Within r2SCAN meta-GGA, Li4Cd [C2/m] is found to have a cell volume per atom of 18.7 Å^3/atom.
Within r2SCAN meta-GGA, SrLa2Sc2O7 [I4/mmm] is found to have a valence-band separation E_v1 − E_v2 of 0.00 eV.
C26H46O4 [P-1] was studied in HSE06 hybrid DFT, where its computed electronic band gap equals 4.55 eV.
Within r2SCAN meta-GGA, Nb4GaC2N [P-6m2] (remark: metallic, and in good metals electrons carry most of the heat) is found to have a bulk/shear modulus ratio of 1.69, a v_l of 7.15 km s⁻¹, a transverse elastic wave velocity v_t of 4.11 km s⁻¹, an average speed of sound of 4.57 km s⁻¹, a Debye temperature T_D of 579 K and a glass limit of κ_lat of 1.6 W/(m·K).